PBEsol gives the (11-20) facet of tantalum vanadium oxide (Ta₂VO₆) [P-31m, no. 162] (d_slab = 10.3 Å) a magnetization M of 0.33 μB per atom.
HLE17 gives the (11-20) facet of strontium ruthenium iron oxide (SrRuFeO₆) [P312, no. 149] (d_slab = 7.6 Å) a magnetization M of 0.37 μB per atom.
r2SCAN predicts that the (110) facet of cesium nickel sulfide (Cs₂Ni₃S₄) [Fmmm, no. 69] (d_slab = 5.0 Å) has a magnetization M of 0.22 μB per atom.
HSE12s predicts that NbMnAs [P-62m] (remark: not the ground state) has a magnetization M of 1.29 μB per atom.